HSE predicts that diffusion of interstitial Au in 2H-aluminum nitride (path: the lowest for long-range travel within one plane, charge +1) (remark: not checked against measurements) has a lowest principal value of the migration dipole tensor, P_saddle − ⟨P_ground⟩ with the ground state averaged over its orientations (positive when it dilates the lattice) of -0.7 eV, an intermediate principal component of the activation elastic dipole, saddle point minus orientation-averaged ground state (positive if it expands the crystal) of 3.3 eV and a largest principal value of the saddle-point elastic dipole tensor relative to the orientationally averaged ground-state dipole tensor (positive for lattice expansion) of 5.7 eV.

HSE predicts that diffusion of interstitial Na in hexagonal lanthanum oxide (path: the lowest for long-range travel within one plane, charge +1) (remark: not checked against measurements) has a lowest principal value of the migration dipole tensor, P_saddle − ⟨P_ground⟩ with the ground state averaged over its orientations (positive when it dilates the lattice) of 3.4 eV, an intermediate principal component of the activation elastic dipole, saddle point minus orientation-averaged ground state (positive if it expands the crystal) of 6.3 eV and a largest principal value of the saddle-point elastic dipole tensor relative to the orientationally averaged ground-state dipole tensor (positive for lattice expansion) of 16.2 eV.

r²SCAN predicts that diffusion of interstitial B in bcc molybdenum (path: the lowest for long-range travel) (remark: the same calculation in PBEsol missed its lab check) has a lowest principal value of the migration dipole tensor, P_saddle − ⟨P_ground⟩ with the ground state averaged over its orientations (positive when it dilates the lattice) of -10.6 eV, an intermediate principal component of the activation elastic dipole, saddle point minus orientation-averaged ground state (positive if it expands the crystal) of 6.8 eV and a largest principal value of the saddle-point elastic dipole tensor relative to the orientationally averaged ground-state dipole tensor (positive for lattice expansion) of 6.8 eV.

r²SCAN predicts that diffusion of interstitial He in C54 titanium disilicide (Fddd, orthorhombic) (path: the lowest for long-range travel) (remark: a rival form or path lies close; not checked against measurements) has a lowest principal value of the migration dipole tensor, P_saddle − ⟨P_ground⟩ with the ground state averaged over its orientations (positive when it dilates the lattice) of -2.9 eV, an intermediate principal component of the activation elastic dipole, saddle point minus orientation-averaged ground state (positive if it expands the crystal) of 1.4 eV and a largest principal value of the saddle-point elastic dipole tensor relative to the orientationally averaged ground-state dipole tensor (positive for lattice expansion) of 5.3 eV.

GGA-PBEsol gives diffusion of interstitial Mn in monoclinic gallium oxide (path: the lowest for long-range travel along one line, charge +3) (remark: a rival form or path lies close; the supercell may bias an open shell's anisotropy; not checked against measurements) a lowest principal value of the migration dipole tensor, P_saddle − ⟨P_ground⟩ with the ground state averaged over its orientations (positive when it dilates the lattice) of -4.1 eV, an intermediate principal component of the activation elastic dipole, saddle point minus orientation-averaged ground state (positive if it expands the crystal) of -2.1 eV and a largest principal value of the saddle-point elastic dipole tensor relative to the orientationally averaged ground-state dipole tensor (positive for lattice expansion) of 2.6 eV.

HSE gives Cl migration by the interstitial mechanism in cubic BAs (F-43m) (path: the lowest for long-range travel, charge +1) (remark: not checked against measurements) a lowest principal value of the migration dipole tensor, P_saddle − ⟨P_ground⟩ with the ground state averaged over its orientations (positive when it dilates the lattice) of -5.5 eV, an intermediate principal component of the activation elastic dipole, saddle point minus orientation-averaged ground state (positive if it expands the crystal) of -4.1 eV and a largest principal value of the saddle-point elastic dipole tensor relative to the orientationally averaged ground-state dipole tensor (positive for lattice expansion) of 14.9 eV.

GGA-PBEsol predicts that diffusion of interstitial Mn in 4H-silicon carbide (path: the lowest for long-range travel within one plane, charge +2) (remark: the supercell may bias an open shell's anisotropy; not checked against measurements) has a lowest principal value of the migration dipole tensor, P_saddle − ⟨P_ground⟩ with the ground state averaged over its orientations (positive when it dilates the lattice) of -3.4 eV, an intermediate principal component of the activation elastic dipole, saddle point minus orientation-averaged ground state (positive if it expands the crystal) of 1.6 eV and a largest principal value of the saddle-point elastic dipole tensor relative to the orientationally averaged ground-state dipole tensor (positive for lattice expansion) of 12.2 eV.

GGA-PBEsol predicts that migration of the Ge_Ga–Va_Ga pair in zinc-blende gallium phosphide (path: the lowest for long-range travel, charge -2) (remark: not checked against measurements) has a lowest principal value of the migration dipole tensor, P_saddle − ⟨P_ground⟩ with the ground state averaged over its orientations (positive when it dilates the lattice) of -3.7 eV, an intermediate principal component of the activation elastic dipole, saddle point minus orientation-averaged ground state (positive if it expands the crystal) of -0.7 eV and a largest principal value of the saddle-point elastic dipole tensor relative to the orientationally averaged ground-state dipole tensor (positive for lattice expansion) of 5.6 eV.

HSE predicts that migration of the Ni_Mg–Va_Mg pair in rock-salt magnesium oxide (path: the lowest for long-range travel, charge -2) (remark: a rival form or path lies close; the supercell may bias an open shell's anisotropy; not checked against measurements) has a lowest principal value of the migration dipole tensor, P_saddle − ⟨P_ground⟩ with the ground state averaged over its orientations (positive when it dilates the lattice) of 1.0 eV, an intermediate principal component of the activation elastic dipole, saddle point minus orientation-averaged ground state (positive if it expands the crystal) of 1.4 eV and a largest principal value of the saddle-point elastic dipole tensor relative to the orientationally averaged ground-state dipole tensor (positive for lattice expansion) of 14.4 eV.

HSE predicts that diffusion of interstitial Ga in diamond cubic silicon (path: the lowest for long-range travel, charge +1) (remark: the same calculation in r2SCAN missed its lab check) has a lowest principal value of the migration dipole tensor, P_saddle − ⟨P_ground⟩ with the ground state averaged over its orientations (positive when it dilates the lattice) of -9.1 eV, an intermediate principal component of the activation elastic dipole, saddle point minus orientation-averaged ground state (positive if it expands the crystal) of 6.8 eV and a largest principal value of the saddle-point elastic dipole tensor relative to the orientationally averaged ground-state dipole tensor (positive for lattice expansion) of 6.8 eV.

GGA-PBEsol predicts that migration of the Zn_Rh–Va_Rh pair in fcc rhodium (path: the lowest for long-range travel) (remark: a rival form or path lies close; this method missed its lab check) has a lowest principal value of the migration dipole tensor, P_saddle − ⟨P_ground⟩ with the ground state averaged over its orientations (positive when it dilates the lattice) of -0.6 eV, an intermediate principal component of the activation elastic dipole, saddle point minus orientation-averaged ground state (positive if it expands the crystal) of -0.1 eV and a largest principal value of the saddle-point elastic dipole tensor relative to the orientationally averaged ground-state dipole tensor (positive for lattice expansion) of 11.3 eV.

r²SCAN gives migration of the In_Ga–Va_Ga pair in α-gallium nitride (path: the lowest for long-range travel within one plane, charge -3) (remark: a rival form or path lies close; not checked against measurements) a lowest principal value of the migration dipole tensor, P_saddle − ⟨P_ground⟩ with the ground state averaged over its orientations (positive when it dilates the lattice) of -11.8 eV, an intermediate principal component of the activation elastic dipole, saddle point minus orientation-averaged ground state (positive if it expands the crystal) of -3.5 eV and a largest principal value of the saddle-point elastic dipole tensor relative to the orientationally averaged ground-state dipole tensor (positive for lattice expansion) of 5.3 eV.

RPBE gives diffusion of interstitial N in rock-salt titanium carbide (path: the lowest for long-range travel) (remark: a rival form or path lies close; not checked against measurements) a lowest principal value of the migration dipole tensor, P_saddle − ⟨P_ground⟩ with the ground state averaged over its orientations (positive when it dilates the lattice) of -5.4 eV, an intermediate principal component of the activation elastic dipole, saddle point minus orientation-averaged ground state (positive if it expands the crystal) of 3.9 eV and a largest principal value of the saddle-point elastic dipole tensor relative to the orientationally averaged ground-state dipole tensor (positive for lattice expansion) of 10.0 eV.

HSE gives diffusion of interstitial Li in zinc-blende indium phosphide (F-43m, cubic) (path: the lowest for long-range travel, charge +1) (remark: the same calculation in r2SCAN missed its lab check) a lowest principal value of the migration dipole tensor, P_saddle − ⟨P_ground⟩ with the ground state averaged over its orientations (positive when it dilates the lattice) of -0.7 eV, an intermediate principal component of the activation elastic dipole, saddle point minus orientation-averaged ground state (positive if it expands the crystal) of 1.1 eV and a largest principal value of the saddle-point elastic dipole tensor relative to the orientationally averaged ground-state dipole tensor (positive for lattice expansion) of 1.1 eV.

r²SCAN gives migration of the C_O–Va_O pair in bixbyite indium oxide (Ia-3, cubic) (path: the lowest for long-range travel, charge 0) (remark: depends on the cell's size; a rival form or path lies close; not checked against measurements) a lowest principal value of the migration dipole tensor, P_saddle − ⟨P_ground⟩ with the ground state averaged over its orientations (positive when it dilates the lattice) of -7.5 eV, an intermediate principal component of the activation elastic dipole, saddle point minus orientation-averaged ground state (positive if it expands the crystal) of 3.6 eV and a largest principal value of the saddle-point elastic dipole tensor relative to the orientationally averaged ground-state dipole tensor (positive for lattice expansion) of 9.2 eV.

r²SCAN gives migration of the Mg_Co–Va_Co pair in CaF2-type cobalt disilicide (path: the lowest for long-range travel) (remark: not checked against measurements) a lowest principal value of the migration dipole tensor, P_saddle − ⟨P_ground⟩ with the ground state averaged over its orientations (positive when it dilates the lattice) of 0.7 eV, an intermediate principal component of the activation elastic dipole, saddle point minus orientation-averaged ground state (positive if it expands the crystal) of 7.6 eV and a largest principal value of the saddle-point elastic dipole tensor relative to the orientationally averaged ground-state dipole tensor (positive for lattice expansion) of 9.6 eV.

r²SCAN gives Fe migration by the interstitial mechanism in HfZrO4 (Pc) (an ordered alloy, path: the lowest for long-range travel along one line, charge +3) (remark: a change of spin could lower the barrier; a rival form or path lies close; the supercell may bias an open shell's anisotropy; not checked against measurements) a lowest principal value of the migration dipole tensor, P_saddle − ⟨P_ground⟩ with the ground state averaged over its orientations (positive when it dilates the lattice) of -18.5 eV, an intermediate principal component of the activation elastic dipole, saddle point minus orientation-averaged ground state (positive if it expands the crystal) of -6.3 eV and a largest principal value of the saddle-point elastic dipole tensor relative to the orientationally averaged ground-state dipole tensor (positive for lattice expansion) of 15.2 eV.

HSE gives diffusion of interstitial Pd in ferroelectric orthorhombic hafnium oxide (path: the lowest for long-range travel along one line, charge +2) (remark: a rival form or path lies close; not checked against measurements) a lowest principal value of the migration dipole tensor, P_saddle − ⟨P_ground⟩ with the ground state averaged over its orientations (positive when it dilates the lattice) of -6.8 eV, an intermediate principal component of the activation elastic dipole, saddle point minus orientation-averaged ground state (positive if it expands the crystal) of 5.9 eV and a largest principal value of the saddle-point elastic dipole tensor relative to the orientationally averaged ground-state dipole tensor (positive for lattice expansion) of 26.1 eV.

GGA-PBEsol predicts that Va_Ti migration in alpha-titanium (P63/mmc, hexagonal) (path: a nearest-neighbour hop in the basal plane) (remark: this method missed its lab check) has a lowest principal value of the migration dipole tensor, P_saddle − ⟨P_ground⟩ with the ground state averaged over its orientations (positive when it dilates the lattice) of -6.7 eV, an intermediate principal component of the activation elastic dipole, saddle point minus orientation-averaged ground state (positive if it expands the crystal) of -1.3 eV and a largest principal value of the saddle-point elastic dipole tensor relative to the orientationally averaged ground-state dipole tensor (positive for lattice expansion) of 4.0 eV.

HSE predicts that diffusion of interstitial Zr in alpha-alumina (R-3c, rhombohedral) (path: the lowest for long-range travel along one line, charge +2) (remark: a rival form or path lies close; not checked against measurements) has a lowest principal value of the migration dipole tensor, P_saddle − ⟨P_ground⟩ with the ground state averaged over its orientations (positive when it dilates the lattice) of -2.3 eV, an intermediate principal component of the activation elastic dipole, saddle point minus orientation-averaged ground state (positive if it expands the crystal) of 1.5 eV and a largest principal value of the saddle-point elastic dipole tensor relative to the orientationally averaged ground-state dipole tensor (positive for lattice expansion) of 9.2 eV.

r²SCAN gives diffusion of interstitial In in beta-silicon nitride (path: the lowest for long-range travel along one line, charge +1) (remark: not checked against measurements) a lowest principal value of the migration dipole tensor, P_saddle − ⟨P_ground⟩ with the ground state averaged over its orientations (positive when it dilates the lattice) of -0.4 eV, an intermediate principal component of the activation elastic dipole, saddle point minus orientation-averaged ground state (positive if it expands the crystal) of 0.2 eV and a largest principal value of the saddle-point elastic dipole tensor relative to the orientationally averaged ground-state dipole tensor (positive for lattice expansion) of 0.2 eV.

GGA-PBEsol gives Ta migration by the vacancy mechanism in Ta (Im-3m) (path: a nearest-neighbour hop) (remark: this method missed its lab check) a lowest principal value of the migration dipole tensor, P_saddle − ⟨P_ground⟩ with the ground state averaged over its orientations (positive when it dilates the lattice) of -4.1 eV, an intermediate principal component of the activation elastic dipole, saddle point minus orientation-averaged ground state (positive if it expands the crystal) of 2.8 eV and a largest principal value of the saddle-point elastic dipole tensor relative to the orientationally averaged ground-state dipole tensor (positive for lattice expansion) of 2.8 eV.

HSE gives Mg migration by the interstitial mechanism in C (Fd-3m) (path: the lowest for long-range travel, charge +2) (remark: the same calculation in r2SCAN missed its lab check) a lowest principal value of the migration dipole tensor, P_saddle − ⟨P_ground⟩ with the ground state averaged over its orientations (positive when it dilates the lattice) of -24.2 eV, an intermediate principal component of the activation elastic dipole, saddle point minus orientation-averaged ground state (positive if it expands the crystal) of 17.8 eV and a largest principal value of the saddle-point elastic dipole tensor relative to the orientationally averaged ground-state dipole tensor (positive for lattice expansion) of 17.8 eV.

RPBE predicts that C migration by the interstitial mechanism in fcc Ir (Fm-3m) (path: the lowest for long-range travel) (remark: the same calculation in PBEsol missed its lab check) has a lowest principal value of the migration dipole tensor, P_saddle − ⟨P_ground⟩ with the ground state averaged over its orientations (positive when it dilates the lattice) of -6.4 eV, an intermediate principal component of the activation elastic dipole, saddle point minus orientation-averaged ground state (positive if it expands the crystal) of 12.2 eV and a largest principal value of the saddle-point elastic dipole tensor relative to the orientationally averaged ground-state dipole tensor (positive for lattice expansion) of 12.2 eV.